Calculated properties

Task: estimate the r2SCAN+rVV10 result for monoclinic RbTe4 (No. 14) (remark: without LO-TO splitting).
Answer: maximum zone-center phonon frequency (no LO-TO splitting) 166 cm⁻¹

Task: estimate the Boltzmann equation in PET-MAD, on a structure that the potential relaxed and DFT didn't result for orthorhombic PbBa2 (No. 62) (temperature: 300).
Answer: average phonon thermal conductivity at 300 K from Boltzmann transport with an ML potential 0.74 W/(m·K), lattice thermal conductivity along the most conductive direction at 300 K from the Boltzmann transport equation with a machine-learned potential 0.78 W/(m·K), LTC in the most thermally resistive direction at 300 K from the phonon Boltzmann equation with MLIP force constants 0.69 W/(m·K), MLIP-based Boltzmann-transport lattice thermal conductivity anisotropy (highest/lowest direction) at 300 K 1.13, mean phonon thermal conductivity κph at 300 K for isotopically pure material (Boltzmann transport, machine-learned force field) 0.74 W/(m·K) and average phonon linewidth-to-frequency ratio at 300 K from the Boltzmann transport equation with a machine-learned interatomic potential 2.1 %

Task: estimate the r2SCAN+U result for rhombohedral Fe2MnCoO6 (No. 146).
Answer: magnetic moment 0.00 Bohr magnetons per atom

Task: estimate the HSE06 with spin-orbit coupling result for monoclinic TlGe3TeI5 (No. 6).
Answer: bandgap calculated using HSE06 with SOC 1.70 eV, VB-edge spin splitting Δv from HSE06 15 meV, Rashba spin-orbit coupling parameter at the top of the valence band in HSE06 0.21 eV Å, uniaxial share of the spin texture around the valence band maximum, calculated with HSE06 97 %, overall uniaxial spin fraction at the valence band maximum in HSE06 97 % and HSE06 spin splitting at the conduction band minimum 3 meV